Simulation summary

Task: estimate the optB88-vdW on rev-vdW-DF2 geometries result for an ordered monolayer of the carboxylic acid C7H6O2 (R-COOH → RCOO* + ½ H2, R = phenyl) on bare θ-TaN(0001), Ta termination (molecules packed at 4.48 per nm², 2 to a cell) (remark: this kind of calculation missed its lab check; such changes were mostly too negative; noisy by about 0.05 eV; a carboxylate has bent over, and binds through its carbon too; a packing with broken molecules is lower, so the layer may not last).
Answer: WF shift vs. uncoated substrate -1.62 eV

Q: What does r2SCAN+rVV10 with HSE06 band edges give for a Si interstitial (Si_i) in antimonselite (antimony selenide) (remark: a lower state may be missing)?
A: The (4+/2+) thermodynamic transition level above the valence band edge is 0.44 eV, the (4+/2+) thermodynamic transition level below the conduction band edge is 0.97 eV, the (2+/0) thermodynamic transition level above the valence band edge is 1.32 eV and the (2+/0) thermodynamic transition level below the conduction band edge is 0.09 eV.

Q: What does r2SCAN+rVV10 give for GaEt3 adsorbed on bare MgO(100) (coverage 0.71 per nm², intact) (remark: not checked against measurements)?
A: The adsorption energy (negative if bound) is -1.47 eV.

Task: estimate the optB88-vdW//rev-vdW-DF2 result for the surface step Al(CH3)2Cl(ads) → Al(CH3)Cl(ads) + CH3(ads) on Al/Sc-terminated Al3Sc(111) with a preadsorbed N(CH3)2 coverage of 4.3 nm⁻² (slab area 1.16 × 10⁻¹⁴ cm² per cell) (remark: the same calculation in rev-vdW-DF2 missed its lab check on clean surfaces' barriers; the surface itself rearranges; the layer rearranges into a higher form than its reference, and a lower one may exist; an adsorbed state may be short-lived; the saddle has no imaginary mode on a rigid slab).
Answer: forward activation barrier from the adsorbed reactant 2.29 eV

Q: What does r2SCAN on r2SCAN+rVV10 geometries give for a C atom (in C10H9Co2O4; bonded to O and Co; one of 2 alike) of reacted dicobalt hexacarbonyl tert-butylacetylene (split into C10H9Co2O4 (on Ir), 2 × CO (on Ir) and H (on Ir)) on pristine Ir(111) (coverage = 0.63/nm2) (remark: other products may be lower)?
A: The Bader atomic charge q(C) in the electronic ground state is 1.01 e, the Bader atomic charge q(C) in the core-hole final state, hole charge counted is 0.38 e and the increase in the adsorbate's Bader electron population with the core hole (an overestimate of the charge transfer) is 0.95.

Task: estimate the r2SCAN on r2SCAN+rVV10 geometries result for a surface Ni atom (bonded to 9 Ni, and to O and C of the adsorbate; 0.1 Å above the adsorbate-free surface's top heavy atom) beside the adsorbed product of the step CoCp(CO)2 → Co(C5H5)(CO)* + CO* on pristine Ni(111) (coverage = 1.20/nm2) (remark: the product may have lower forms).
Answer: Bader atomic charge q(Ni) in the electronic ground state 0.20 e, Bader atomic charge q(Ni) in the core-hole final state, hole charge counted 0.31 e, site-resolved Ni spin moment in the electronic ground state 0.73 μB and site-resolved Ni spin moment after core-hole creation -0.04 μB

Task: estimate the HSE06 result for near-interface H interstitial in the m-ZrO2(001)/a-SiO2 stack (depth 6.3 Å in amorphous SiO2 measured from interface 1, 1 O bonds in the +1 charge state, 1 Si bonds in the -1 charge state, E_F at VBM(m-ZrO2), chemical potential from isolated H2) (remark: one site in one model; its depth differs with its charge; not checked against measurements).
Answer: ΔE_f, charge state +1 -2.29 eV

Task: estimate the HISS result for a C substitutional on O (C_O) in m-zirconia (O site in a shell of 4 Zr, mean radius 2.21 Å, charge states 0 and -1 with net moments of 0 μB and 1 μB respectively, the 0 state being metastable) (remark: one charge is never the lowest (negative U); a lower electronic state was found; the carrier changes its orbital on the way; one vibration describes it poorly; from an extrapolated curve; such barriers missed their lab check, and real ones can be far lower).
Answer: E_b,n (classical, CC diagram, q = 0 before capture) 0.14 eV